Calculated properties

H-Si(111) surface with each top Si atom singly terminated, etch step (*Si)GeHCl2 + HF(g) + H2O(g) → *SiH + GeHCl2F(g) + H2O(g) (HF breaking the last Ge-Si back bond, with H2O as the proton's relay), 1.15 nm² surface cell by r2SCAN+rVV10 => change in outward dipole moment per cell from the initial surface to the transition state 0.27 e Å, TS Hirshfeld charge (reacting Si atom) -0.06 e, TS Hirshfeld charge (reacting Ge atom) 0.38 e, TS Hirshfeld charge (reacting F atom) -0.20 e, TS Hirshfeld charge (reacting O atom) -0.09 e, outward surface dipole change per cell from before to after the step, with any gas-phase product removed 0.31 e Å